First-principles data

According to HSE06 ΔSCF on r²SCAN+rVV10 geometries, a Br atom (bonded to Hf; one of 4 alike) of intact adsorbed HfBr4 on CH3-terminated amorphous SiO2 (4.1 Si-CH3 nm⁻²) (adsorption density 0.69 nm⁻²) (remark: its lab check passed, but had no case like this; one small patch, and a learned potential made the glass) has a core-level Br 3d5/2 binding energy (from the vacuum level of the adsorbate-free surface, calibrated to one measured line) of 73.44 eV.